Calculated properties

Sr3Al2MoO9 [P-3m1], substitutional N on the O site (N(O)) (next to 1 Al and 1 Mo), 11.1% N substitution by LDA (remark: doubtful) → net spin magnetic moment per cell 0.282 Bohr magnetons, largest local magnetic moment (spin contribution) 0.059 Bohr magnetons
FeBi2F8 [C2/m], (010) surface, 7.3 Å film by HISS → ionization potential 6.93 eV
AgBC4N4 [P-43m], substitutional Cl on the C site (Cl(C)), site fraction 1/12 by PBEsol → net spin magnetic moment per cell 1 Bohr magnetons, largest local magnetic moment (spin contribution) 0.564 Bohr magnetons
RbHS [Cmcm], neutral native H interstitial (H(i)), supercell size: 24 atoms by HSE06 → calculated largest spacing between adjacent energy levels near the Fermi level 2.086 eV, calculated HOMO-LUMO gap 1.737 eV, net spin magnetic moment per cell 1 Bohr magnetons, largest local magnetic moment (spin contribution) 0.490 Bohr magnetons
Cu3Sn [P6_3/mmc], substitutional Mn on the Cu site (Mn(Cu)), 8.33% Mn substitution by r2SCAN+rVV10 → electronic density of states near the Fermi level (within about 0.4 eV) 0.273 states/eV per atom, spin polarization P close to the Fermi level -5.16 %, net spin magnetic moment per cell 3.794 Bohr magnetons, largest local magnetic moment (spin contribution) 3.838 Bohr magnetons
Bi2Se3 [P2_1/m] by r2SCAN+rVV10 (remark: doubtful: it includes the strain energy of another functional's geometry) → E_form -0.42 eV per atom; vs measured: Bi2Se3 (R-3m): formation enthalpy = -33.5 kcal/mol (298 K, high-temperature calorimetry)
CdAl2SnO6 [R3], neutral Al-on-Sn antisite (Al(Sn)), 40-atom supercell, referenced to the pure elements by PBEsol → ΔEf -1.27 eV
UVMoO6 [Cm] by PET-OMat-S (machine-learned potential) → modulus of rigidity (Hill average) 40.77 GPa, isotropic Young's modulus in the Voigt–Reuss–Hill (VRH) scheme 111.0 GPa, highest Γ-point phonon frequency of the simulation cell 677.4 1/cm, Poisson's ratio νH in the Hill approximation 0.361, vL (polycrystal) 5.276 km s⁻¹, transverse elastic wave velocity in the polycrystal 2.459 km s⁻¹
BiAsSe3, neutral vacant Se site (Va(Se)) (next to 3 Bi) in a sheet, supercell size: 45 atoms by LDA (remark: doubtful) → ionization potential 5.57 eV
In3Ga4AlSb8 [Cm], neutral vacant Ga site (Va(Ga)) (site 1 of 4), supercell size: 48 atoms by mBEEF (remark: doubtful) → net spin magnetic moment per cell 1.022 Bohr magnetons, largest local magnetic moment (spin contribution) 0.142 Bohr magnetons
Ti2Ni2InSb [I-42d] by r2SCAN → mean atomic volume 17.1 Å³/atom
Ca2Rh6B [Fm-3m], neutral vacant B site (Va(B)), supercell size: 36 atoms by r2SCAN → mean radial displacement of the defect's first coordination shell (positive outward) -0.114 Å, greatest distance moved by any host atom 0.114 Å